Formula; Symmetry; Functional; Result
WTeSe; C2/m, No. 12; r²SCAN+rVV10; average interband ε₂ between 800 and 2500 nm 10
R-manganese(IV) oxide; -; r²SCAN+U; "mean atoms-in-molecules (AIM) basin volume for Mn 6.7 Å^3; mean atoms-in-molecules (AIM) basin volume for O 11.6 Å^3"
Nb4V3Mo4; C2/m, No. 12; r2SCAN meta-GGA; "nearest-neighbour Mo–Mo distance 2.66 Å; Nb–V nearest-neighbor distance 2.68 Å; V–Mo nearest-neighbor distance 2.68 Å; Nb–Mo nearest-neighbor distance 2.69 Å"
CeThIr2P2; P-3m1; r2SCAN meta-GGA; "number of electrons in occupied 5d states per Ce atom 2.3; cerium 5d band centre (filled states only, Fermi level at zero) -3.18 eV; number of electrons in occupied 4f states per Ce atom 1.1; cerium 4f band centre (filled states only, Fermi level at zero) -0.81 eV; number of electrons in occupied 6d states per Th atom 2.6; thorium 6d band centre (filled states only, Fermi level at zero) -3.28 eV"